{"compound": "a 4-atom Cu cluster on Mo(110), with half a layer of O in threefold hollows (2×1)", "system": "lowest form found, unreacted with the surface", "method": "r2SCAN+rVV10", "remark": "this method missed its lab check; a larger cell may hold a lower, longer shape", "E_b = [n E_adatom/slab − E_cluster/slab − (n − 1) E_slab]/n [eV]": 0.30, "energy cost of splitting off one atom as an isolated adatom [eV]": 0.36, "E/atom above the bulk metal [eV]": 0.83, "E_b/n relative to isolated gas-phase atoms (positive = bound) [eV]": 3.31}
{"compound": "5-atom Cu nanocluster on the hydroxylated α-Al2O3(0001) surface carrying 15.3 bridging OH per nm²", "system": "lowest total energy among the structures sampled, no cluster-surface reaction", "method": "rev-vdW-DF2", "remark": "the same calculation in r2SCAN+rVV10 missed its lab check", "E_b = [n E_adatom/slab − E_cluster/slab − (n − 1) E_slab]/n [eV]": 1.20, "energy cost of splitting off one atom as an isolated adatom [eV]": 1.35, "E/atom above the bulk metal [eV]": 1.55, "E_b/n relative to isolated gas-phase atoms (positive = bound) [eV]": 2.05, "fragmentation energy, N → 3 + 2 atoms, both fragments adsorbed [eV]": 1.37}
{"compound": "graphene-supported Rh_3 cluster", "system": "lowest total energy among the structures sampled, no cluster-surface reaction", "method": "rev-vdW-DF2", "remark": "the same calculation in r2SCAN+rVV10 missed its lab check", "E_b = [n E_adatom/slab − E_cluster/slab − (n − 1) E_slab]/n [eV]": 1.03, "energy cost of splitting off one atom as an isolated adatom [eV]": 1.83, "E/atom above the bulk metal [eV]": 3.19, "E_b/n relative to isolated gas-phase atoms (positive = bound) [eV]": 2.92}
{"compound": "Sb_2/m-HfO2(-111) (clean surface)", "system": "lowest total energy among the structures sampled, no cluster-surface reaction", "method": "HSE06+D3(BJ)//r2SCAN+rVV10", "remark": "the same calculation in r2SCAN+rVV10 missed its lab check", "E_b = [n E_adatom/slab − E_cluster/slab − (n − 1) E_slab]/n [eV]": 0.90, "energy cost of splitting off one atom as an isolated adatom [eV]": 1.80, "E_b/n relative to isolated gas-phase atoms (positive = bound) [eV]": 2.28}
{"compound": "3 Mn atoms clustered on an α-cristobalite SiO2(101) surface having 4.9 single surface hydroxyls (one OH per Si) per nm²", "system": "lowest total energy among the structures sampled, no cluster-surface reaction", "method": "DFT-PBEsol", "remark": "the same calculation in r2SCAN+rVV10 missed its lab check; rests on an intact structure that is metastable against reacting with the surface", "E_b = [n E_adatom/slab − E_cluster/slab − (n − 1) E_slab]/n [eV]": 0.76, "energy cost of splitting off one atom as an isolated adatom [eV]": 1.61, "E_b/n relative to isolated gas-phase atoms (positive = bound) [eV]": 1.25}
{"compound": "cluster of 2 Co atoms on the bare TiN(100) surface", "system": "lowest total energy among the structures sampled, no cluster-surface reaction", "method": "RPBE", "remark": "the same calculation in r2SCAN+rVV10 missed its lab check", "E_b = [n E_adatom/slab − E_cluster/slab − (n − 1) E_slab]/n [eV]": 0.64, "energy cost of splitting off one atom as an isolated adatom [eV]": 1.27, "E/atom above the bulk metal [eV]": 1.86, "E_b/n relative to isolated gas-phase atoms (positive = bound) [eV]": 2.49}
{"compound": "5-atom ruthenium cluster on the bare (0001) face of β-Si3N4", "system": "lowest total energy among the structures sampled, no cluster-surface reaction", "method": "rev-vdW-DF2", "remark": "the same calculation in r2SCAN+rVV10 missed its lab check; the surface is metastable, as it has a lower form", "E_b = [n E_adatom/slab − E_cluster/slab − (n − 1) E_slab]/n [eV]": 0.30, "energy cost of splitting off one atom as an isolated adatom [eV]": -0.05, "E/atom above the bulk metal [eV]": 1.29, "E_b/n relative to isolated gas-phase atoms (positive = bound) [eV]": 5.87, "fragmentation energy, N → 3 + 2 atoms, both fragments adsorbed [eV]": -0.59}
{"compound": "6-atom Ru cluster on the Ir(111) surface", "system": "lowest total energy among the structures sampled, no cluster-surface reaction", "method": "r2SCAN+rVV10", "remark": "this method missed its lab check; the program warned about an electronic state", "E_b = [n E_adatom/slab − E_cluster/slab − (n − 1) E_slab]/n [eV]": 0.67, "energy cost of splitting off one atom as an isolated adatom [eV]": 1.09, "E/atom above the bulk metal [eV]": 1.05, "E_b/n relative to isolated gas-phase atoms (positive = bound) [eV]": 5.62, "fragmentation energy, N → 4 + 2 atoms, both fragments adsorbed [eV]": 1.68, "fragmentation energy, N → 3 + 3 atoms, both fragments adsorbed [eV]": 1.47}